Calculated properties

Formula; Symmetry; Method; Remark; Result
orthorhombic B₃AsP₂(312) slab; Imm2, orthorhombic; r2SCAN+rVV10; -; surface energy 2.12 J/m²
CuCd4O5; C2/m; r2SCAN+U; -; density 6.86 g/cm³
triclinic TlYbZnCl₇ (thallium ytterbium zinc chloride); P1̄, triclinic; r2SCAN meta-GGA; the magnetic order is undecided; "largest atomic moment 0.87 μB; lead of parallel spins over the best other order -2 meV per magnetic atom"
BiFe2CrO6; R3; r2SCAN+U; -; formation energy -1.71 eV per atom